Simulation summary

According to LDA, Ti3Ir2PtAl3 intermetallic (space group No. 189) has a formation energy per atom of -0.90 eV atom⁻¹.
At the r2SCAN level, the cesium lead fluoride Cs2PbF6 (space group No. 164) shows a static εr of 6.8.
According to TM, Ca2PtPd intermetallic (space group No. 123) has a computed energy band gap of 0.00 eV.
According to HSE06, Ti3Li intermetallic (space group No. 123) has a N(E) within ~0.2 eV of EF of 0.643 states/eV per atom and an average vF of 2.637 10⁵ m/s.